First-principles data

formula & space group & case & theory & result \\
\hline
Hf4N4Sc & I4/m, no. 87 & - & HSEsol & N(E) within ~0.4 eV of E_F 0.282 states/eV per atom \\
Au2Yb(110) surface & I4/mmm, no. 139 & thickness t = 10.3 Å & r2SCAN & vertical distance between the film's topmost and bottommost nuclei 7.974 Å \\
Pd3V & Pm-3m, no. 221 & Y incorporated on the vanadium sublattice (Y_V), on 1 of 8 sublattice sites & r2SCAN+rVV10 & N(E) within ~0.4 eV of E_F 0.785 states/eV per atom; spin polarization P close to the Fermi level 55.91 %; M_tot per cell 10.04 μ_B; max. atomic spin moment m_s 1.766 μ_B \\
MgCdS2 & - & (010) film, about 13 Å thick, with Sn for the outermost Mg & PBEsol & electron affinity χ 3.47 eV \\